Computed values

Crystal, Symmetry, Case, Theory, S at carrier concentration 1e+18 cm⁻³ and T = 600 K [uV/K], S at carrier concentration 1e+19 cm⁻³ and T = 600 K [uV/K], S at carrier concentration 1e+20 cm⁻³ and T = 600 K [uV/K], S at carrier concentration 1e+21 cm⁻³ and T = 600 K [uV/K]
ZnAl2GeN4, I-42m, mobile holes (h⁺), HSE06 + SOC, 774, 576, 380, 202